Simulation summary

DFT-PBE gives magnesium zinc indium oxide (MgZnIn₄O₈) (space group F4̄3m) (remark: doubtful) a hole mass (harmonic mean over directions) of 1.669 m_e.